HfZrS [Imm2] by SCAN+rVV10 (remark: doubtful: the average over energy may be far from the value at the Fermi level itself, and can even change the other way) → density of states within about 0.4 eV of the Fermi energy 0.462 states/eV per atom
Fe2PtNi5 [Cmmm, no. 65], Ru at the Fe position (Ru_{Fe}), 12.5% Ru by r²SCAN → density of states within about 0.4 eV of the Fermi energy 0.597 states/eV per atom, spin polarisation in the vicinity of the Fermi level -52.91 %, cell spin magnetic moment 40.22 Bohr magnetons, highest spin magnetic moment among all atomic sites 3.382 Bohr magnetons